Computed values

Ga on Cd's site in zinc-blende CdTe (F-43m) (with the pure elements as reservoirs) was studied in rev-vdW-DF2 with HSE06 band edges (remark: not checked against measurements), where its defect formation enthalpy with the Fermi energy at midgap equals 0.22 eV and its favored charge state for the Fermi level at the gap center equals 1 e. Within transition-state theory on HSE06-D3(BJ)//r²SCAN+rVV10, the etch step H2O2(g) → H2O (near the surface, with no covalent bond to it) + O (on a further C and a further H), with the surface's C-H parted (the first reaction of H2O2 near the C-C dimer bond of (*C)2(*CH)CH) on diamond(100)-(2×1) surface whose dimer atoms each carry one H (lateral cell area of 1.01 nm²) (remark: r2SCAN+rVV10 missed its lab check on barriers; another bond may react more easily) is found to have a log10 of the rate per vacant site in s⁻¹ for barrier crossing from the gas phase, 1 Torr and 25 °C of -21.5, a log10 of the rate per vacant site in s⁻¹ for barrier crossing from the gas phase, 1 Torr and 250 °C of -10.8, a log10 of the rate per vacant site in s⁻¹ for barrier crossing from the gas phase, 1 Torr and 600 °C of -4.8 and a log10 of the rate constant (s⁻¹) from the adsorbed state at 25 °C of -14.2. Within PBEsol on HSE06 geometries, a P antisite on the In site in InP (charge +1, spin 1/2, about C3v symmetry, nucleus: P with 3 In at 2.56 to 2.57 Å and 1 P at 2.61 Å, with the most spin) (remark: its structure isn't quite that of the measured centre; the isotropic part lacks core polarization; in a test radical the isotropic part was over 25% off the all-electron value) is found to have an A_iso(³¹P) of 584 MHz and an anisotropic part of the ³¹P hyperfine tensor, (A∥ − a_iso)/2 of 83.4 MHz. anatase TiO2 (I41/amd) containing 1.8×10²¹ cm⁻³ substitutional Ge on Ti sites (6.25% site fraction) (periodically doped with neutral impurities, r2SCAN cell parameters from before doping, excluding SOC) was studied in DFT (r2SCAN) (remark: the same calculation in HSE06 missed its lab check; other states lie between the host-like edges), where its calculated Eg(doped) − Eg(undoped), taken between host-like band edges equals 0.054 eV. A Zn atom (bonded to 5 O; 3.38 Å from the defect) at interstitial H (charge -1; as H on metal; nearest metals Zn at 1.6 Å, Zn at 1.9 Å, Zn at 2.1 Å, Zn at 3.0 Å and Zn at 3.1 Å) in a-InZnO (In:Zn = 1:5) was studied in DFT (r2SCAN) (remark: not checked against measurements; a learned potential made the glass; usually not the lowest form at this charge; without the cell's charged background, about 0.2 eV higher per unit of positive charge; with the core hole its sign may differ), where its Zn 1s XPS binding energy shift (initial-state approximation) referenced to the mean of all Zn sites in the defect-free film equals -0.04 eV and its ΔEB(Zn 1s, initial state) with respect to the same site in the defect-free cell equals 0.00 eV. Within hybrid DFT (HSE06), B-site Cu in BN (F-43m) (charge 0, spin 1, about C2v symmetry, nucleus: Cu with 4 N at 1.79 to 1.82 Å, part of the defect and with the most spin) (remark: not checked against measurements) is found to have a copper-63 quadrupolar coupling constant of -84.7 MHz and an EFG asymmetry parameter η of 0.82. Within RPBE//rev-vdW-DF2, the reaction Ti(CH3)2Cp2(g) + 2/3 Si3H8(g) → TiSi2(s) + 4 CH3CCH(g) + 8/3 H2(g) (remark: this method missed its lab check, putting depositions too far uphill) is found to have a reaction energy from total electronic energies of 4.85 eV, a free energy of reaction, ΔGr, at 200 °C and a partial pressure of 1 bar for each gas of 0.92 eV, a free energy of reaction, ΔGr, at 300 °C and a partial pressure of 1 bar for each gas of 0.19 eV and a free energy of reaction, ΔGr, at 400 °C and a partial pressure of 1 bar for each gas of -0.55 eV. P on Bi's site in BiSbTe3 (P2/m) (an ordered alloy, in the growth that favours it most, with chemical potentials relative to the elements of 0 eV for P and -0.67 eV for Bi) was studied in r²SCAN+rVV10 with HSE06 band edges (remark: an unsure finite-size correction; not checked against measurements), where its E_f(q = 0, EF = E_VBM) equals 0.61 eV and its defect formation enthalpy with the Fermi energy at midgap equals 0.61 eV. A Ga atom (bonded to 4 O; 3.46 Å from the defect) at an O vacancy (charge 0; the missing O was bonded to 4 Ga; nearest metals Ga at 1.2 Å, Ga at 1.7 Å, Ga at 2.2 Å, Ga at 2.5 Å and Ga at 3.5 Å) in a-Ga2O3 was studied in HSE06 on r²SCAN geometries (remark: such values missed their lab check; a learned potential made the glass; the sign means little, as η is near 1), where its ⁷¹Ga QCC (C_Q) equals -8.6 MHz. Within DD-r²SCAN, a Mn–Ca defect pair (Mn_{Ga}–Ca_{Ga}) in GaN (total spin moment of 2 μB in the +1 charge state and 3 μB in the 0 charge state) (remark: such values missed their lab check) is found to have a vertical transition energy for radiative electron capture, initial charge state +1 of 1.93 eV, a vertical photoionization energy for electron emission from charge state 0 of 3.32 eV, a vertical emission energy for radiative capture of a hole by the defect in charge state 0 of 0.37 eV and a vertical absorption energy for exciting a valence band electron to the defect at charge +1 of 1.76 eV. Within DFT (PBEsol), W randomly substituted for Ni in NiSi2 (Fm-3m) (defect-to-lattice-site ratio 12.1:100, corresponding to 36% of the nickel positions) (remark: many defects may have changed form on relaxing; a cell changed shape, which a film might not allow; not fully relaxed) is found to have a N(EF) of 0.29 states/(eV atom). Ru in an interstitial position in rock-salt PbS was studied in DD-RSH-CAM, where its shortest Ru–S separation, defect charge +3 equals 2.37 Å, its shortest Ru–S separation, defect charge +2 equals 2.41 Å, its shortest Ru–S separation, defect charge +1 equals 2.54 Å and its shortest Ru–S separation, defect charge 0 equals 2.40 Å. An O atom (bonded to 2 In and 1 Ga; 3.89 Å from the defect) at an O vacancy (charge 0; the missing O was bonded to 1 In and 2 Ga; nearest metals Ga at 1.7 Å, Ga at 2.0 Å, In at 2.4 Å, In at 2.9 Å and Ga at 3.7 Å) in a-InGaO (In:Ga = 2:1) was studied in HSE06 on r²SCAN geometries (remark: such values missed their lab check; a learned potential made the glass; it may ionize in a larger cell), where its ¹⁷O quadrupolar coupling constant C_Q equals 5.78 MHz. Within G0W0@ωB97X-D3(BJ)//ωB97X-D3(BJ), gaseous GeH3(NHtBu) (name: (tert-butylamino)germane) is found to have an electron binding energy of occupied level 7, numbered downward from the highest with degenerate levels taken together of 13.2 eV, an electron binding energy of occupied level 8, numbered downward from the highest with degenerate levels taken together of 13.3 eV, an electron binding energy of occupied level 9, numbered downward from the highest with degenerate levels taken together of 14.0 eV, an electron binding energy of occupied level 10, numbered downward from the highest with degenerate levels taken together of 14.3 eV, an electron binding energy of occupied level 11, numbered downward from the highest with degenerate levels taken together of 15.3 eV and an electron binding energy of occupied level 12, numbered downward from the highest with degenerate levels taken together of 16.1 eV. Ge:Zn (Fd-3m, [Zn] = 6.8×10²⁰ cm⁻³, 1.56% of Ge sites) (periodic arrangement of neutral dopant atoms, undoped bulk r2SCAN cell dimensions, without spin-orbit coupling, E_CBM evaluated at L) was studied in HSE06 on r²SCAN geometries (remark: this method missed its lab check; the band edge that is followed isn't the host's outermost in this method), where its calculated Eg(doped) − Eg(undoped), taken between host-like band edges equals -0.161 eV. A surface Si atom (bonded to 3 Co and 3 Si, and to I of the adsorbate; 0.1 Å below the adsorbate-free surface's top heavy atom; one of 2 alike) beside reacted SiI4 (split into I2Si (on Co and Si) and 2 × I (on Co and Si)) on adsorbate-free (111) surface of CoSi2 with Si/Co/Si as its top three atomic layers (surface coverage 0.91 nm⁻²) was studied in r²SCAN ΔSCF on r²SCAN+rVV10 geometries (remark: its lab check passed, but had no case like this; other products may be lower), where its Si 2p3/2 core-level binding energy relative to EF (calibrated against one experimental peak) equals 99.34 eV, its Si 2p3/2 binding energy shift relative to the substrate peak equals -0.05 eV, its ΔBE_initial(Si 2p3/2) vs. substrate peak equals 0.11 eV and its Si 2p3/2 XPS shift due to final-state effects, measured from the substrate's own peak equals -0.16 eV. The reaction Ba* + 2 F* + 2 C2H6(g) → Ba vacancy + Ba(C2H5)2(g) + 2 HF(g) at a top Ba atom (originally bonded to 7 F) on BaF2(111) (1.48 nm² cell) was studied in HSE06-D3(BJ)//r²SCAN+rVV10 (remark: r2SCAN+rVV10 missed its lab check on which materials etch), where its overall reaction energy per removed atom equals 11.53 eV. Si-site Os in quartz (SiO2) (P3_221) (charge -1, spin 3/2, about C2 symmetry, nucleus: Os with 4 O at 1.93 to 1.94 Å, part of the defect and with the most spin) was studied in PBEsol on HSE06 geometries, where its spin density integrated over the atom's Voronoi cell equals 2.117 electrons. Within DFT (r2SCAN), an O atom (bonded to 3 In and 1 Ga; 3.13 Å from the defect) at interstitial H (charge -1; as H on metal; nearest metals In at 1.8 Å, Ga at 2.0 Å, Zn at 2.0 Å, Ga at 2.8 Å and Ga at 3.1 Å) in amorphous phase of In-Ga-Zn-O with 3:2:1 cation stoichiometry (remark: not checked against measurements; a learned potential made the glass; usually not the lowest form at this charge; without the cell's charged background, about 0.2 eV higher per unit of positive charge; with the core hole its sign may differ) is found to have an O 1s XPS binding energy shift (initial-state approximation) referenced to the mean of all O sites in the defect-free film of 0.41 eV and a ΔEB(O 1s, initial state) with respect to the same site in the defect-free cell of -0.13 eV. [Au(C2H4NO2)2]+ in water (square planar, singlet, ligand bound by 2 amine N and 2 carboxyl O; ligand, in any protonation state: glycinate) was studied in ωB97M-V/SMD//B3LYP-D4 with 12 explicit outer waters, where its net intrinsic atomic orbital charge of the outer-sphere water molecules equals 0.17 e. Within PW6B95-D3(BJ)//ωB97X-D3(BJ), the gas-phase ligand exchange HfH3F + BH3 → HfH4 + BH2F (remark: not checked against measurements) is found to have an enthalpy change from reactants to products at 298 K of 100.1 kJ mol⁻¹. Al-site Ca in AlN (charge 0, spin 1/2, about Cs symmetry, nucleus: Al with 4 N at 1.86 to 1.90 Å, 1.9 Å from the atom with the most spin, mean of 2 alike) was studied in r²SCAN on HSE06 geometries, where its ²⁷Al CQ equals 5.51 MHz and its spin density integrated over the atom's Voronoi cell equals -0.006 electrons. An Y–N defect pair (Y_{Al}–N_{O}) in alpha-Al2O3 (R-3c) (most favourable atomic arrangement for each defect charge) was studied in DD-r²SCAN (remark: the pair may not be bound; not checked against measurements), where its minimum principal component of the elastic dipole tensor, charge state -1, Fermi level at the valence band maximum (positive for expansion) equals 14.9 eV, its intermediate principal value of the elastic dipole tensor (positive = expansive) for charge state -1, Fermi level at the VBM equals 34.9 eV and its highest elastic dipole principal value for the defect with charge -1, Fermi level at the top of the valence band (expansion positive) equals 36.7 eV. Within LAK on r²SCAN geometries, an In atom (bonded to 6 O; to 5 O without the defect; 3.69 Å from the defect) at an O vacancy holding one H (charge +1; as H on metal; the missing O was bonded to 3 In and 1 Ga; nearest metals Ga at 1.7 Å, In at 2.4 Å, In at 2.4 Å, In at 2.8 Å and Zn at 3.5 Å) in amorphous phase of In-Ga-Zn-O with 5:1:6 cation stoichiometry (remark: such values missed their lab check, which had only other elements; a learned potential made the glass) is found to have a ¹¹⁵In quadrupole coupling C_Q (eQV_zz/h) of 264 MHz. gaseous Pt(PF3)3 (name: tris(trifluorophosphine)platinum) was studied in binary-encounter-Bethe (BEB) theory on G0W0 levels//ωB97X-D3(BJ) (remark: not checked against measurements), where its Maxwell-averaged electron ionisation rate coefficient ⟨σv⟩ at Te = 2 eV equals 4.3e-16 m³/s, its Maxwell-averaged electron ionisation rate coefficient ⟨σv⟩ at Te = 3 eV equals 3.4e-15 m³/s, its Maxwell-averaged electron ionisation rate coefficient ⟨σv⟩ at Te = 5 eV equals 2.2e-14 m³/s and its Maxwell-averaged electron ionisation rate coefficient ⟨σv⟩ at Te = 10 eV equals 1.3e-13 m³/s. Within binary-encounter-Bethe (BEB) theory on G0W0 levels//ωB97X-D3(BJ), gaseous GaMe2(GeH3) (name: (germyl)dimethylgallium) (remark: this method missed its lab check) is found to have a σ_max (total electron-impact ionization) of 14.9 Å². Within rev-vdW-DF2, the reaction Ru(Me-amd)2(CO)2* → Ru(Me-amd)2(CO)* + CO* on Ru(10-15) precovered with 10.6 B per nm² (1.69 nm² cell, Me-amd: N,N'-dimethylacetamidinate) (remark: this method missed its lab check on clean surfaces' barriers; the barrier may be far too high, as the path may not begin at the reactant's lowest pose; the saddle has no imaginary mode on a rigid slab; the surface itself rearranges; the search may have missed a lower arrangement of the layer; it binds differently on the clean surface) is found to have a change in apparent activation energy relative to the clean surface, both measured from the gas phase of 2.19 eV. Within PBEsol on HSE06 geometries, P on Si's site in ZrSiO4 (I41/amd) (charge 0, spin 1/2, about Cs symmetry, nucleus: O with 1 Si at 1.61 Å and 2 Zr at 2.19 Å, 2.19 Å from the atom with the most spin) (remark: this charge is never the stable one; not a gapped ground state in this method; the sign means little, as η is near 1) is found to have a CQ(¹⁷O) of -2.45 MHz. Within RPBE//rev-vdW-DF2, the surface step Al(C2H5)3* → Al(C2H5)2* + C2H5* on Al-terminated ZrAl3(110) with the D0₂₃ structure (remark: it probably has a faster way to split; the saddle is mainly another motion than the bond's breaking; a reactant or product has no intact minimum; further bonds break past the saddle) is found to have an intrinsic activation energy of the surface step, from the adsorbed reactant of 0.06 eV and an energy of the activated complex relative to the reactant in the gas phase of 0.02 eV. Within HISS + one-dimensional multiphonon theory with HSE06 coupling, Al on Si's site next to In on Si's site in diamond cubic Si (Fd-3m) (net spin 0 μB at charge 0 and 1 μB at charge -1) (remark: from an extrapolated curve; other routes probably dominate; such values missed their lab check badly, and real capture can be far faster) is found to have a direct MPE hole capture cross section at 300 K (initial charge -1) of 7.9e-20 cm². Within PBEsol on HSE06 geometries, an O vacancy with added S (charge +4; 5.3 Å into the amorphous Al2O3 from the interface; nearest its centre are S at 0.0 Å, O at 1.6 Å and O at 1.6 Å) in a stack of amorphous Al2O3 on amorphous InGaZnO4 (remark: atoms' shifts narrowly missed their lab check; one small model of the interface; includes a wider rearrangement of the stack; atoms move off their sites) is found to have a defect-induced O 1s XPS binding energy shift in the initial-state approximation for the one atom of the highest-valued of 3 types located 2.7 Å from the center of the defect of 1.71 eV, an initial-state Al 2p XPS shift produced by the defect at a single atomic site 2.8 Å from its center of 1.89 eV, an initial-state O 1s XPS shift produced by the defect at a single atomic site 2.9 Å from its center of 1.28 eV, a defect-induced ΔEB(O 1s) (initial state, one atom 3.0 Å from the defect center, lower of 2 distinct values there) of 1.19 eV, a defect-induced O 1s XPS binding energy shift in the initial-state approximation for the one atom of the higher-valued of 2 types located 3.0 Å from the center of the defect of 1.50 eV and an initial-state Al 2p XPS shift produced by the defect at a single atomic site 3.0 Å from its center of 1.49 eV. a bilayer of GaSe-type GaInS2 (S-In-Ga-S from the bottom) on HfSe2 sliding from AbC AbbA to AbC BccB stacking (sites lettered from the bottom, anions in capitals, strained to a common lattice) was studied in DFT (LDA) (remark: not checked against measurements; the LDA lacks long-range dispersion), where its interlayer binding energy (in AbC AbbA stacking) equals 11.48 meV/Å².